DFT results

Formula	System	Theory	Remark	Result
H_i near the amorphous-SiO2/β-Ga2O3(010) heterointerface	distance to interface 2 = 0.6 Å, in a-SiO2, CN(O) = 1 at q = +1, CN(Ga) = 1 at q = -1	TASK	one site in one model; the same calculation in HSE06 missed its lab check	charge transition level (CTL) +1/-1 with the β-Ga2O3 VBM set to zero 3.22 eV
O vacancy with 2 F atoms added near the interface between amorphous Al2O3 and β-Ga2O3(-201)	distance from interface 2 into the amorphous Al2O3: 0.7 Å	r2SCAN meta-GGA	one site in one model; one charge is only metastable; the glass itself may hold the carrier; includes a wider rearrangement of the stack; the same calculation in HSE06 missed its lab check	charge transition level (CTL) +1/0 with the β-Ga2O3 VBM set to zero 0.21 eV